First-principles data

Sc₂CF₂ [R-3m]
functional: optB88-vdW
electron effective mass m*: 0.70 m_0

half-Heusler NbIrSn
functional: WC
electron effective mass m*: 0.22 m_0

Ca₂PbSe₃ [P-3m1]
functional: DFT (r2SCAN)
electron effective mass m*: 0.27 m_0

BaCaZnSe3 [Cmcm]
functional: DFT (r2SCAN)
electron effective mass m*: 0.43 m_0

BaIn₂Se₄ [I422]
functional: DFT (r2SCAN)
remark: doubtful
electron effective mass m*: 0.35 m_0

TiTeHI [R3m]
functional: TASK
electron effective mass m*: 0.95 m_0

Li2TeS3 [Cc]
functional: DFT (PBEsol)
remark: doubtful
electron effective mass m*: 0.46 m_0

Ba₂SH₂ [I4/mmm]
functional: N12
electron effective mass m*: 0.54 m_0

RbLiTe [P4/nmm]
functional: DFT (PBEsol)
electron effective mass m*: 0.23 m_0

TlPbGaF₆ [P3]
functional: WC
electron effective mass m*: 0.70 m_0

BaSrSi [F-43m]
functional: DFT (r2SCAN)
electron effective mass m*: 1.14 m_0

BaPb₃O₄ [I4mm]
functional: mBJ
electron effective mass m*: 1.68 m_0

CsAuZrF₆ [C2]
functional: DFT (r2SCAN)
electron effective mass m*: 1.00 m_0

Sr4AsSbBr2 [P2/m]
functional: hybrid DFT (HSE06)
electron effective mass m*: 0.27 m_0

RbNaCaH4 [I4mm]
functional: DFT (PBEsol)
electron effective mass m*: 0.89 m_0

InAl₂PAs₂ [I-4m2]
functional: MGGAC
electron effective mass m*: 0.34 m_0